Q: What does HSE06 give for an Y_Hf-Vac_O pair in baddeleyite-type HfO2 (charge 0, spin 1/2, on the O site with 3 Hf at a mean 2.08 Å, about C1 symmetry, nucleus: Hf with 7 O at 2.04 to 2.25 Å, 3.38 Å from the atom with the most spin) (remark: hardly checked against measurements for such a metal; the orbital term is left out, and may be large; the isotropic part lacks core polarization)?
A: The principal ¹⁷⁷Hf hyperfine value (smallest in size) is 15.3 MHz, the principal ¹⁷⁷Hf hyperfine value (middle in size) is 15.9 MHz and the principal ¹⁷⁷Hf hyperfine value (largest in size) is 17.0 MHz.